Calculations on GeSi3O8 (Pmmm) (+1.6% biaxial strain in the (001) plane) with PBEsol yield an electron effective mass m* of 0.39 m₀.

Calculations on Li₂PbSn (#123) (-3% uniaxial strain along [110]) with PBE yield an a-axis length of 4.904 angstrom, a c lattice constant of 3.553 angstrom, a crystallographic density Dx of 6.606 g/cm3, a mean nearest-neighbour (NN) spacing of 3.028 angstrom, a minimum first-shell distance around Pb of 3.028 angstrom and a largest Pb–ligand distance in the first coordination shell of 3.028 angstrom.

With PBE+D3(BJ), we obtain for gamma-silver(I) iodide (started as I-4m2) a crystallographic density Dx of 5.687 g/cm3, a mean nearest-neighbour (NN) spacing of 2.813 angstrom, an a-axis length of 6.497 angstrom and a smallest separation between any silver atom and another atom of 2.813 angstrom. In experiments on it, the density is 5.683 g/cm³ (miersite (α), 303 K) and a = 6.473 Å (sphalerite, 298 K).

With r2SCAN, we obtain for Ba₂YCu₃O₈ (#123) (-3% biaxial strain in the (001) plane) a volume of 11.8 Å³/atom.

With PBE, we obtain for LaPd (#63) a volume of 25.8 Å³/atom.

Calculations on A15 Cr₃Ge with PBEsol yield an a-axis length of 4.528 angstrom, a crystallographic density Dx of 8.177 g/cm3, a mean nearest-neighbour (NN) spacing of 2.331 angstrom, a minimum first-shell distance around Ge of 2.531 angstrom and a largest Ge–ligand distance in the first coordination shell of 2.531 angstrom. As measured, it has a = 4.61 Å (cubic) and a density of 7.68 g/cm³ (cubic).

With HSE06@PBE, we obtain for WMo3S6Se2 (Cm) (at 1.5 GPa) a computed bandgap energy of 1.24 eV.

With PET-MAD-S 1.6 (machine-learned potential), we obtain for Zr₂CN (#123) (+2.25% uniaxial strain along [100]) a lowest q = 0 optical phonon frequency ν_opt (minus sign if imaginary) of 186.8 1/cm.

Calculations on In3GaP4 (P-43m) with PBE (remark: doubtful: it includes the strain energy of another functional's geometry) yield an E_f of -0.27 eV/atom.

Calculations on SiSn (Imm2) with optB88-vdW yield a volume of 28.1 Å³/atom.

With PBE, we obtain for Tl₃ClBr₂ (#187) (+2.4% biaxial strain in the (0001) plane) a volume of 38.3 Å³/atom.

With SevenNet-l3i5 (machine-learned potential), we obtain for NiAs-type MoN (P63/mmc) (+1% biaxial strain in the (0001) plane, other dimensions held) a strain energy per atom of 4.470 meV/atom and a half-trace of the in-plane stress tensor (compression negative) of 6.874 GPa.